When the gas-phase ion-pair formation e⁻ + Mo(C2H4)(CO)2 → Mo(C2H4)(CO)⁻ + CO⁺ + e⁻ is calculated with CCSD(T)//ωB97X-D3(BJ) (remark: not checked against measurements; some of this molecule's thresholds have a large triples correction; a ground state's spin is unsure), the thermochemical onset at 0 K is 15.12 eV.
When the band of the Hf-O stretch of OH bonded to Hf (the lower in wavenumber of 2 such; one mode per cell) at the reacting site after the step Hf-O-H* + SiCl4 → Hf-O-SiCl3* + HCl (earlier: HfCl4 binds at O-H and loses Cl as HCl, then H2O replaces the grafted group's Cl with OH, releasing HCl (three times)) on low-cristobalite SiO2(101) (single-silanol coverage: 4.9 nm⁻²) (computational cell 1.6 nm² in area) is calculated with rev-vdW-DF2 (remark: not checked against measurements; the product may have lower forms), the infrared band strength per cell for out-of-plane polarisation is 0.5 km/mol.
When a surface Ru atom (bonded to H and 9 Ru; 1.2 Å below the adsorbate-free surface's top heavy atom) beside the adsorbed product of the step ZnEt2 → ZnEt* + Et* on O-precovered Ru(0001) (0.25 ML, hcp sites, 2×2) (coverage 0.99 × 10¹⁴ cm⁻²) is calculated with r2SCAN on r2SCAN+rVV10 geometries (remark: the product may have lower forms), the net Bader charge of the ruthenium atom in the ground state is 0.05 e and the final-state Bader charge of Ru, including the core-hole charge is -0.23 e.
When the (110) twin boundary in monoclinic HfO2 is calculated with DFT (PBEsol) (remark: not checked against measurements; a lower structure may exist; the cut leaves faces that lie above the crystal's plain ones), the work of separation into two free surfaces is 2.81 J m⁻².
We ran rev-vdW-DF2//r2SCAN+rVV10 on the etch step *Ir + *Cl → IrCl(g) (the Ir is an adatom, and takes Cl from the terrace) on Ir(111) bearing 1.0 terrace Cl per nm² (periodic surface cell, 1.02 nm² in area) (remark: not checked against measurements; the open-shell product is less sure) and found that its ΔE_des of the gaseous product is 5.25 eV and its negative of the adsorption energy of the gaseous product in its most stable adsorbed form found is 5.91 eV.
We ran LAK on r2SCAN geometries on a Ga atom (bonded to 4 O; 3.99 Å from the defect) at an O vacancy holding two H (charge +2; as one H on metal and a hydroxyl; the missing O was bonded to 3 In; nearest metals In at 2.0 Å, In at 2.2 Å, In at 2.2 Å, Ga at 3.0 Å and Zn at 3.1 Å) in amorphous In-Ga-Zn oxide (In:Ga:Zn = 4:2:3) (remark: such values missed their lab check; a learned potential made the glass) and found that its ⁷¹Ga quadrupole coupling C_Q (eQV_zz/h) is 24.2 MHz.
When EtSH adsorbed on bare β-Ga2O3(010) (coverage 0.73 per nm², reacted: split into C2H5S (on Ga) and H (on O), 1 S-H bond opened) is calculated with ωB97M-V//r2SCAN+rVV10 (remark: not checked against measurements; the surface is metastable, as it has a lower form; other products may be lower), the reactive adsorption energy E_ads vs. gas-phase adsorbate (more negative = stronger binding) is -2.95 eV.
We ran DFT (PBEsol) on the band of the free N-H stretch of weakly hydrogen-bonded NH2 bonded to Si (one mode per cell) at the reacting site after the step N-HfCl3* + NH3 → N-HfCl2(NH2)* + HCl (earlier: HfCl4 binds at N-H and loses Cl as HCl) on (0001) surface of β-Si3N4 bearing 6.0 NH2 and 6.0 NH per square nanometer (computational cell 1.5 nm² in area) (remark: such values missed their lab check in r2SCAN+rVV10; the product may have lower forms) and found that its harmonic vibrational wavenumber ν̃ is 3471 cm⁻¹.
When TiSi2 (Fddd) (C54 structure, axes b < a < c, in tension along [001], other stresses relaxed) is calculated with DFT (r2SCAN) (remark: past the first instability in r2SCAN), the dilatation at 25% applied strain in tension is 17.2 %.
When oxygen vacancy in amorphous mixed In–Zn oxide, metal ratio In:Zn = 1:5 (model 4 (150 atoms/cell)) is calculated with DFT (r2SCAN) (remark: a learned potential made the glass; not checked against measurements; the highest saddle's energy is only estimated), the percolation barrier for migration, referenced to the deepest site, charge +2 is 1.14 eV.
We ran optB88-vdW on rev-vdW-DF2 geometries on an ordered monolayer of the thiol C18H38S (R-SH → RS* + ½ H2, R = octadecyl) on bare Cu(100) (5.26 molecules per nm², 2 per cell) (remark: this kind of calculation missed its lab check; without the metal adatoms that real thiolates bind; such changes were mostly too negative; noisy by about 0.05 eV) and found that its work function shift relative to the uncoated surface is -1.80 eV.
When the gas-phase EI fragmentation AsOF3 + e⁻ → [AsOF2]⁺ + F + 2e⁻ is calculated with PBE0-D3(BJ)//ωB97X-D3(BJ) (remark: not checked against measurements), the thermochemical onset at 0 K is 15.20 eV.
We ran DD-PBE0 on HSE06 geometries on B on Si's site next to interstitial Co in diamond cubic Si (Fd-3m) (charge 0, spin 1, about C3v symmetry, nucleus: Si with 4 Si at 2.36 to 2.41 Å and 1 Co at 2.44 Å, 2.44 Å from the atom with the most spin, mean of 3 alike) and found that its spin density integrated over the atom's Voronoi cell is 0.043 electrons.
When a Ga atom (bonded to 4 O; 3.70 Å from the defect) at interstitial H (charge +1; as a hydroxyl; nearest metals Zn at 2.3 Å, Zn at 2.4 Å, Ga at 2.5 Å, In at 2.9 Å and In at 2.9 Å) in amorphous In-Ga-Zn oxide (In:Ga:Zn = 2:1:3) is calculated with LAK on r2SCAN geometries (remark: such values missed their lab check; a learned potential made the glass), the ⁷¹Ga quadrupole coupling C_Q (eQV_zz/h) is 20.3 MHz.
When gaseous IrI(CO)3⁺ (cation of: tricarbonyliodoiridium) is calculated with ωB97M-V//ωB97X-D3(BJ), the ground state multiplicity M is 2.
We ran r2SCAN+rVV10 on aniline adsorbed on La2O3(0001) (hexagonal, hydroxylated, 10.0 OH/nm²) (1.20 nm² of surface per supercell) (remark: not checked against measurements; includes a rearrangement of the surface; the slab has a lower form; the surface has many forms, and lower ones may exist) and found that its adsorption energy for molecular (undissociated) adsorption, negative if favorable is -1.12 eV.